DFT results

With rev-vdW-DF2//r2SCAN+rVV10, we obtain for the reaction Ru(dmbd)(CO)3 → RuC9H10O3* (in which its C bonds to the surface's N; Ru(dmbd)(CO)3 = tricarbonyl(2,3-dimethylbutadiene)ruthenium) on bare TaN(100), cubic phase, distorted (cell footprint 1.54 nm²) (remark: r2SCAN+rVV10 missed its lab check on barriers; a structure isn't fully relaxed; includes a rearrangement of the surface; its electronic state is in doubt; the adsorbed molecule has a nearly broken bond; the ideal slab's distortion is peculiar to this cell) an activation barrier from the adsorbed state of 1.22 eV. With r2SCAN+rVV10, we obtain for the reaction Ru(acac)3 → Ru(acac)2* + acac* (Ru(acac)3 = tris(acetylacetonato)ruthenium) on Cu(111) (clean surface) (cell footprint 1.48 nm²) (remark: this method missed its lab check on barriers; a lower, reacted state exists; the saddle may be that of another motion) an activation barrier from the adsorbed state of 0.40 eV.